When an O atom (bonded to 1 Ga and 2 Zn at 1.79 to 1.92 Å) in reduced-density amorphous InGaZnO₄ (ρ = 4.75 g cm⁻³) (melt-quench model no. 4, without defects) is calculated with LAK on r²SCAN geometries (remark: such values missed their lab check; a learned potential made the glass), the oxygen-17 quadrupolar coupling C_Q is -4.43 MHz.